DFT results

BaBe2N2 (I4/mcm), neutral Be interstitial, 30-atom cell by r2SCAN -> largest shift of a host atom 0.230 Å
monoclinic Ta2PdSe6 (tantalum palladium selenide) (C2/m, #12), Va_Se^0 defect (site 2 of 3), 27-atom supercell by HSE06 -> density of states within about 0.4 eV of the Fermi level 0.141 states/eV per atom
monoclinic Zr2PdGe2 (zirconium palladium germanide) (C2/m, #12) by HISS -> density of states within about 0.4 eV of the Fermi level 0.354 states/eV per atom
AuZnGe (F-43m), Ni substituting for Zn, 1 in 8 by HSE06 -> density of states within about 0.4 eV of the Fermi level 0.296 states/eV per atom
SrMg6Au4 (P-6m2), neutral O interstitial, 33-atom cell, from the pure elements by r2SCAN -> defect formation energy -3.4 eV
rhombohedral Cs-Rb-Ag-Bi compound CsRb2Ag3Bi2 (R-3m, #166), H_i^0 defect, relative to the pure elements, supercell of 32 atoms by r2SCAN -> defect formation energy 1.0 eV
trigonal CdHgTe2 (cadmium mercury telluride) (P3m1, #156), Zn_Hg defect (site 2 of 2), sublattice concentration 1/8 by r²SCAN+D3(BJ) -> substitution energy -0.6 eV
Ga2Al6B8CN15 (P1) by TM (remark: doubtful: the moment doesn't fit the electron count, so bands are partly filled on this k-mesh) -> largest spin moment on one atom 0.204 μB